Cd4SeS3 in R3m by r²SCAN+rVV10 -> rms displacement at 298 K (Cd, c) 0.144 Å, rms displacement at 298 K (Cd, perpendicular to c) 0.145 Å, rms displacement at 298 K (Se, c) 0.130 Å, rms displacement at 298 K (Se, perpendicular to c) 0.139 Å, rms displacement at 298 K (S, c) 0.128 Å, rms displacement at 298 K (S, perpendicular to c) 0.126 Å
Al2SnB2O6F2 in I41/amd by DFT (r2SCAN) -> rms displacement at 298 K (Al, c) 0.077 Å, rms displacement at 298 K (Al, perpendicular to c) 0.068 Å, rms displacement at 298 K (Sn, c) 0.069 Å, rms displacement at 298 K (Sn, perpendicular to c) 0.098 Å, rms displacement at 298 K (B, c) 0.078 Å, rms displacement at 298 K (B, perpendicular to c) 0.072 Å
TmSeO3F in P21/c by DFT (r2SCAN) -> rms displacement at 298 K (O, a) 0.079 Å, rms displacement at 298 K (O, b) 0.097 Å, rms displacement at 298 K (O, c) 0.106 Å, rms displacement at 298 K (F, a) 0.129 Å, rms displacement at 298 K (F, b) 0.088 Å, rms displacement at 298 K (F, c) 0.080 Å
CsTlBr4 in P212121 by r²SCAN+rVV10 -> rms displacement at 298 K (Br, a) 0.198 Å, rms displacement at 298 K (Br, b) 0.200 Å, rms displacement at 298 K (Br, c) 0.192 Å
Fe2W in P63/mmc by DFT (r2SCAN) -> rms displacement at 298 K (W, c) 0.061 Å, rms displacement at 298 K (W, perpendicular to c) 0.060 Å, rms displacement at 298 K (Fe, c) 0.058 Å, rms displacement at 298 K (Fe, perpendicular to c) 0.058 Å
DyAl3(BO3)4 in R32 by DFT (r2SCAN) -> rms displacement at 298 K (Dy, c) 0.070 Å, rms displacement at 298 K (Dy, perpendicular to c) 0.072 Å, rms displacement at 298 K (Al, c) 0.061 Å, rms displacement at 298 K (Al, perpendicular to c) 0.057 Å, rms displacement at 298 K (B, c) 0.070 Å, rms displacement at 298 K (B, perpendicular to c) 0.059 Å
C12H22N2O2S2 in P-1 by r²SCAN+rVV10 -> rms displacement at 298 K (O, a) 0.159 Å, rms displacement at 298 K (O, b) 0.248 Å, rms displacement at 298 K (O, c) 0.159 Å, rms displacement at 298 K (N, a) 0.145 Å, rms displacement at 298 K (N, b) 0.188 Å, rms displacement at 298 K (N, c) 0.138 Å
AlBiO3 in Pcca by DFT (r2SCAN) -> rms displacement at 298 K (O, a) 0.087 Å, rms displacement at 298 K (O, b) 0.093 Å, rms displacement at 298 K (O, c) 0.101 Å
CuGeO3 in C2/m by r²SCAN+rVV10 -> rms displacement at 298 K (Cu, a) 0.088 Å, rms displacement at 298 K (Cu, b) 0.064 Å, rms displacement at 298 K (Cu, c) 0.093 Å, rms displacement at 298 K (Ge, a) 0.086 Å, rms displacement at 298 K (Ge, b) 0.055 Å, rms displacement at 298 K (Ge, c) 0.081 Å
AlTi5Sb2 in I4/mcm by DFT (r2SCAN) -> rms displacement at 298 K (Ti, c) 0.079 Å, rms displacement at 298 K (Ti, perpendicular to c) 0.074 Å, rms displacement at 298 K (Al, c) 0.065 Å, rms displacement at 298 K (Al, perpendicular to c) 0.076 Å, rms displacement at 298 K (Sb, c) 0.083 Å, rms displacement at 298 K (Sb, perpendicular to c) 0.068 Å
SnIn2CaTe4 in P2/m by r²SCAN+rVV10 -> rms displacement at 298 K (Sn, a) 0.130 Å, rms displacement at 298 K (Sn, b) 0.123 Å, rms displacement at 298 K (Sn, c) 0.133 Å, rms displacement at 298 K (Te, a) 0.118 Å, rms displacement at 298 K (Te, b) 0.116 Å, rms displacement at 298 K (Te, c) 0.121 Å
TiFe2Ba3O9 in P63mc by r²SCAN+U -> rms displacement at 298 K (O, c) 0.081 Å, rms displacement at 298 K (O, perpendicular to c) 0.081 Å
RuNiF6 in R-3 by r²SCAN+U -> rms displacement at 298 K (Ni, c) 0.082 Å, rms displacement at 298 K (Ni, perpendicular to c) 0.087 Å, rms displacement at 298 K (Ru, c) 0.074 Å, rms displacement at 298 K (Ru, perpendicular to c) 0.079 Å, rms displacement at 298 K (F, c) 0.112 Å, rms displacement at 298 K (F, perpendicular to c) 0.108 Å
BiGd6O12 in R-3 by DFT (r2SCAN) -> rms displacement at 298 K (Gd, c) 0.065 Å, rms displacement at 298 K (Gd, perpendicular to c) 0.068 Å, rms displacement at 298 K (Bi, c) 0.058 Å, rms displacement at 298 K (Bi, perpendicular to c) 0.055 Å, rms displacement at 298 K (O, c) 0.081 Å, rms displacement at 298 K (O, perpendicular to c) 0.082 Å
trirutile VTa2O6 by r²SCAN+U -> rms displacement at 298 K (Ta, c) 0.061 Å, rms displacement at 298 K (Ta, perpendicular to c) 0.069 Å, rms displacement at 298 K (V, c) 0.060 Å, rms displacement at 298 K (V, perpendicular to c) 0.062 Å, rms displacement at 298 K (O, c) 0.069 Å, rms displacement at 298 K (O, perpendicular to c) 0.076 Å
Ni3Ag2F8 in C2/m by r²SCAN+U -> rms displacement at 298 K (Ag, a) 0.112 Å, rms displacement at 298 K (Ag, b) 0.140 Å, rms displacement at 298 K (Ag, c) 0.134 Å, rms displacement at 298 K (Ni, a) 0.109 Å, rms displacement at 298 K (Ni, b) 0.095 Å, rms displacement at 298 K (Ni, c) 0.093 Å
Ag2MgMnO4 in P2/m by r²SCAN+U -> rms displacement at 298 K (Mn, a) 0.060 Å, rms displacement at 298 K (Mn, b) 0.059 Å, rms displacement at 298 K (Mn, c) 0.066 Å, rms displacement at 298 K (O, a) 0.074 Å, rms displacement at 298 K (O, b) 0.074 Å, rms displacement at 298 K (O, c) 0.075 Å
TaLi2O3 in Fddd by DFT (r2SCAN) -> rms displacement at 298 K (Li, a) 0.136 Å, rms displacement at 298 K (Li, b) 0.174 Å, rms displacement at 298 K (Li, c) 0.119 Å, rms displacement at 298 K (Ta, a) 0.058 Å, rms displacement at 298 K (Ta, b) 0.062 Å, rms displacement at 298 K (Ta, c) 0.055 Å
WZn2MgN4 in I-42m by DFT (r2SCAN) -> rms displacement at 298 K (N, c) 0.076 Å, rms displacement at 298 K (N, perpendicular to c) 0.072 Å
IrSrGe3 in I4mm by DFT (r2SCAN) -> rms displacement at 298 K (Sr, c) 0.088 Å, rms displacement at 298 K (Sr, perpendicular to c) 0.092 Å, rms displacement at 298 K (Ir, c) 0.070 Å, rms displacement at 298 K (Ir, perpendicular to c) 0.071 Å, rms displacement at 298 K (Ge, c) 0.083 Å, rms displacement at 298 K (Ge, perpendicular to c) 0.092 Å
YScO3 in Ibca by DFT (r2SCAN) -> rms displacement at 298 K (O, a) 0.074 Å, rms displacement at 298 K (O, b) 0.074 Å, rms displacement at 298 K (O, c) 0.073 Å
Sr3Y(BO3)3 in R-3 by DFT (r2SCAN) -> rms displacement at 298 K (O, c) 0.100 Å, rms displacement at 298 K (O, perpendicular to c) 0.110 Å
VK3S4 in Pnma by r²SCAN+rVV10 -> rms displacement at 298 K (K, a) 0.154 Å, rms displacement at 298 K (K, b) 0.186 Å, rms displacement at 298 K (K, c) 0.156 Å, rms displacement at 298 K (V, a) 0.110 Å, rms displacement at 298 K (V, b) 0.129 Å, rms displacement at 298 K (V, c) 0.112 Å
CrSiAsO in Pmc21 by DFT (r2SCAN) -> rms displacement at 298 K (Cr, a) 0.080 Å, rms displacement at 298 K (Cr, b) 0.082 Å, rms displacement at 298 K (Cr, c) 0.079 Å, rms displacement at 298 K (Si, a) 0.087 Å, rms displacement at 298 K (Si, b) 0.084 Å, rms displacement at 298 K (Si, c) 0.106 Å